Simulation summary

With DFT-r2SCAN, we obtain for Zr3PO [R3c] (R3 order with 100% unlike pairs) a crystal density of 6.082 g/cm³ and a mean nearest-neighbour (NN) spacing of 2.292 Å. With DFT-r2SCAN, we obtain for ordered Hg<sub>0.75</sub>Zn<sub>0.25</sub>Se<sub>0.75</sub>Te<sub>0.25</sub> [Pm] a crystal density of 7.335 g/cm³, a mean nearest-neighbour (NN) spacing of 2.589 Å, a length of lattice vector a of 7.129 Å, a b lattice parameter of 4.358 Å, a c-axis length of 7.517 Å and an angle β between the conventional lattice vectors a and c of 90.34 °.